Calculated properties

Q: What does DFT (LDA) give for perovskite SrTiO3:Zr (1 Zr_Ti per 4 f.u.) ((001) epitaxial film at a biaxial misfit strain of -1%, P1 phase, pseudocubic axes chosen so that a ≤ b) (remark: not checked against measurements; for one orientation of the dopants)?
A: The unit cell parameter a is 3.869 Å, the length of lattice vector b is 3.869 Å, the c-axis lattice constant is 3.972 Å, the unit-cell volume per formula unit (V/Z) is 59.46 Å^3 and the mean interoctahedral B–X–B bond angle is 167.9 degrees.

Task: estimate the r2SCAN+rVV10 result for Cs/1H-WSe2 free-standing monolayer with one Se2 double vacancy, both Se atoms of a column removed (one Cs atom) (as adsorbed, periodic sheet model with 79 atoms).
Answer: highest occupied level relative to vacuum on the atom side -3.80 eV and E_LUMO − E_vac (atom side) -3.37 eV

Q: What does DFT-r2SCAN give for an extra Mg atom in amorphous Ta2O5 (charge +2, mean over cells' lowest sites) (remark: a learned potential made the glass)?
A: The net atomic charge of Mg from Bader analysis is 1.78 e and the total magnetisation is 0 Bohr magnetons.

Task: estimate the r2SCAN on HSE06 geometries result for an indium–phosphorus divacancy in zinc blende InP (charge +1, spin 1/2, about Cs symmetry, nucleus: In with 4 P at 2.53 to 2.58 Å, 2.55 Å from the atom with the most spin, mean of 2 alike) (remark: the isotropic part lacks core polarization; in a test radical the isotropic part was over 25% off the all-electron value).
Answer: ¹¹⁵In isotropic hyperfine constant -99.0 MHz and anisotropic ¹¹⁵In hyperfine interaction constant b (A∥ = a + 2b) 3.13 MHz

Task: estimate the RPBE result for L12 Al3Lu in Pm-3m (remark: not checked against measurements).
Answer: e-ph coupling constant 0.328, λtr 0.332 and logarithmic average phonon frequency ω_log 21.0 meV

Task: estimate the rev-vdW-DF2 result for Ru(CH2CHCHCH2)(PhEt) adsorbed on Ru(0001) (PhEt: ethylbenzene).
Answer: d_min(Ru_ads-Ru_surf) 2.48 Å, nearest-neighbour C_ads–Ru_surf distance 2.17 Å, maximum Ru-C bond length within the adsorbate 2.44 Å, maximum C-C bond length within the adsorbate 1.52 Å, ruthenium–hydrogen bond length in the adsorbate 1.89 Å and carbon–hydrogen bond length in the adsorbate 1.16 Å

Task: estimate the r2SCAN-D4//ωB97X-D3(BJ) result for the gas-phase dissociative ionization e⁻ + SeH(CF3) → SeH⁺ + CF3 + 2 e⁻ (remark: not checked against measurements).
Answer: thermochemical threshold at 0 K 12.41 eV

Q: What does RPBE on rescaled r2SCAN geometries give for N at a vacancy trap on the Rh sublattice of intermetallic RhAl in Pm-3m, cubic (N with 4 Al and 1 Rh neighbors, incl. vacancy formation, μ_N from NH3 with H2 released, μ_Rh from pure Rh) (remark: not checked against measurements)?
A: The dissolution energy neglecting zero-point vibrations is 3.51 eV and the solution energy including r2SCAN zero-point energy is 3.11 eV.

Q: What does vdW-DF2 give for adsorbed C2H4 on bare Ta(110) (not dissociated, surface concentration 0.81E14 cm-2) (remark: the same calculation in r2SCAN+rVV10 missed its lab check; at best metastable, as a reacted form is lower in r2SCAN+rVV10)?
A: The electronic adsorption energy ΔE_ads, exothermic negative is -1.00 eV.

Q: What does transition-state theory on PBEsol with r2SCAN+rVV10's prefactor give for an Ag adatom on bare GaN(10-10) (remark: the same calculation in r2SCAN+rVV10 missed its lab check on barriers)?
A: The hopping rate per path in the easiest direction at 25 °C is 8.2e+06 s⁻¹, the hopping rate per path in the easiest direction at 100 °C is 1e+08 s⁻¹, the hopping rate per path in the easiest direction at 250 °C is 1.8e+09 s⁻¹ and the hopping rate per path in the easiest direction at 400 °C is 9e+09 s⁻¹.

Q: What does LAK on r2SCAN geometries give for a Zn atom (bonded to 4 O; 2.54 Å from the defect) at interstitial H (charge -1; as a hydroxyl; nearest metals In at 2.3 Å, Zn at 2.5 Å, In at 2.6 Å, Zn at 2.8 Å and In at 2.9 Å) in amorphous In-Ga-Zn-O (In:Ga:Zn = 4:2:3) (remark: such values missed their lab check; a learned potential made the glass; metals trap two of the electrons, and in HSE06 such forms are almost never as stable as charge +1; includes a lasting rearrangement of the glass)?
A: The zinc-67 quadrupolar coupling C_Q is 14.1 MHz.

Q: What does LAK on r2SCAN geometries give for an O atom (of a hydroxyl; neighbours In at 2.15 Å (which has 6 O), In at 2.19 Å (6 O), In at 2.48 Å (6 O); H at 0.964 Å; 0.96 Å from the defect) at interstitial H (charge +1; as a hydroxyl; nearest metals In at 2.6 Å, Zn at 2.7 Å, In at 2.8 Å, Ga at 3.0 Å and In at 3.1 Å) in low-density a-InGaZnO4 (ρ = 5.53 g/cm³) (remark: such values missed their lab check; a learned potential made the glass)?
A: The ¹⁷O quadrupole coupling constant (C_Q) is -7.70 MHz and the electric-field-gradient (EFG) asymmetry η is 0.30.

Task: estimate the transition-state theory on r2SCAN+rVV10 result for the reaction O-H* + MoO2Cl2 → O-MoO2Cl* + HCl at a full inhibitor layer of bis(dimethylamino)dimethylsilane (bound by SiMe2(NMe2)2 + 2 H* → SiC4H13N* + C2H7N; 2.0 per nm²), less one molecule per cell, on model native oxide of W: a-WO3, 4.1 OH nm⁻² (1.46 nm² slab cell, gas phase at 10 Pa) (remark: not checked against measurements; from a constrained structure, not a true saddle; one patch of a glass that a learned potential made; with estimated vibrations).
Answer: log10 of the net turnover frequency in s⁻¹ at 250 °C, neglecting competing reactions 4.2, log10 of the net turnover frequency in s⁻¹ at 400 °C, neglecting competing reactions 4.1 and log10 of the net turnover frequency in s⁻¹ at 550 °C, neglecting competing reactions 3.8

Q: What does ωB97M-V/SMD//B3LYP-D4 with 12 explicit outer waters give for aqueous-phase [Ti(C6H4O2)2(H2O)2] (octahedral, singlet, ligand bound by 4 phenolic O; ligand, in any protonation state: catecholate)?
A: The total IAO charge of the explicit outer hydration shell is 0.19 e.

Task: estimate the PBE0-D3(BJ)/SMD//B3LYP-D4 with 12 explicit outer waters result for [Au(H2O)2]⁺(aq) + C5H7O2⁻(aq) ⇌ [Au(C5H7O2)(H2O)](aq) + H2O (ligand, in any protonation state: acetylacetonate) (remark: the same calculation in ωB97M-V/SMD missed its lab check; the method's mean absolute error on like measurements is 2.2 log units).
Answer: common logarithm of the equilibrium binding constant at 25 °C 12.3

Q: What does DFT-r2SCAN give for Ag at the Σ17 (530)[001] symmetric tilt grain boundary in bcc Mo (most stable site, one solute atom per 0.87 nm²)?
A: The d_min(Ag-Mo) at the Ag solute is 2.74 Å, the net Bader charge of the Ag solute is -0.54 e and the Voronoi volume of the Ag solute is 17.8 Å^3.